Calculated properties

HSE06 run on near-interfacial Si DB (three back bonds to C) with added F in a stack of SiO₂ on (11̄00)-face 4H-SiC, site 0.4 Å into 4H-SiC from slab interface 2 (remark: one site in one model; the site was built around H, so may be tight; a lower structure may be missing; not checked against measurements) finished: binding energy relative to an isolated F atom (positive if bound) with the Fermi level at the 4H-SiC valence band maximum = 3.77 eV, binding energy relative to an isolated F atom with the Fermi level at midgap of 4H-SiC (positive = bound) = 5.34 eV, energy gain on capture of a neutral F atom from vacuum (Fermi level at the 4H-SiC conduction-band minimum, positive if exothermic) = 5.91 eV